DFT results

Formula; Symmetry; experimental value; Method; Formation energy per atom [eV atom⁻¹]
cubic Ag3AsO4; P-43n, No. 218; formation enthalpy -634.3 kJ/mol (298 K); HSE06; -0.68
orthorhombic TiCuAl; Cmcm, No. 63; -; PBE; -0.33
Ba5PdPb4; P-1; -; r2SCAN; -0.71
tetragonal Na3LaSb2; I-42d, No. 122; -; r²SCAN+rVV10; -0.79
cubic Ni7Zn; Fm-3m, No. 225; -; r2SCAN; -0.05
tetragonal RbAgTe; P4/nmm, No. 129; -; r²SCAN+rVV10; -0.72
Na2PrMn2As3; I4/mmm; -; r2SCAN; -0.86
monoclinic TlCa2BiO6; P21/c, No. 14; -; r2SCAN; -1.89
hexagonal Li2CO3; P61, No. 169; Li2CO3 (C2/c): formation enthalpy -2.1003 eV/atom (298 K); PBE0; -1.97
RhPd2H5; I-4m2; -; PBEsol; -0.12
orthorhombic NbNiAl; Cmcm, No. 63; -; r²SCAN+rVV10; -0.49
trigonal Ta2NS2; P-3m1, No. 164; -; r²SCAN+rVV10; -1.20
tetragonal Nb2VO6; P42/mnm, No. 136; -; r²SCAN+rVV10; -2.87
tetragonal TlTaO3; P4mm, No. 99; -; r2SCAN; -2.40
cubic NaVF6; Fm-3m, No. 225; -; PBE; -2.83
orthorhombic SrReO4Cl; Pmn21, No. 31; -; r2SCAN; -2.34